Computed values

Formula; Functional; Remark; μ_spin, net, at charge -1 [Bohr magnetons]; Distance from Cu to the nearest W atom, charge state q = -1 [Å]; Bader (QTAIM) charge of the Cu atom, q = -1 [e]
Cu_S defect in a free-standing 2H-WS2 monolayer; HSE06; such sites, shapes and spins missed their lab check; 2; 2.60; 0.08